DFT results

Within PET-OMAD-S (machine-learned potential), GeF2 in Pnma is found to have a min. optical phonon freq. at Γ (imag. as negative) of -84.16 cm-1. B<sub>2</sub>NSb in P-6m2 was studied in rev-vdW-DF2 (remark: doubtful), where its min. optical phonon freq. at Γ (imag. as negative) equals -327.0 cm-1. CdZn<sub>3</sub>S<sub>3</sub>Se in P3m1 (+4.5% biaxial strain in the (0001) plane, other dimensions held) was studied in PET-OMat-S (machine-learned potential), where its min. optical phonon freq. at Γ (imag. as negative) equals 43.25 cm-1. Within PET-OMat-S (machine-learned potential), Ta<sub>5</sub>MoC<sub>3</sub>N<sub>3</sub> in Imm2 is found to have a min. optical phonon freq. at Γ (imag. as negative) of 119.6 cm-1. Within DFT-PBE, PtCu<sub>3</sub>Sn<sub>4</sub> in P2/m is found to have a min. optical phonon freq. at Γ (imag. as negative) of 40.94 cm-1. Within EAM (force field), TiCu in P-6m2 (-2.4% biaxial strain in the (0001) plane) (remark: doubtful: it relaxed to a cell whose proportions differ from the given one's by over 8%) is found to have a min. optical phonon freq. at Γ (imag. as negative) of 106.0 cm-1. Within SevenNet-0 (machine-learned potential), MgAg in R-3m is found to have a min. optical phonon freq. at Γ (imag. as negative) of 124.0 cm-1. Cs<sub>2</sub>TeCl<sub>3</sub>Br<sub>3</sub> in R3m was studied in DFT-PBEsol, where its min. optical phonon freq. at Γ (imag. as negative) equals 29.43 cm-1.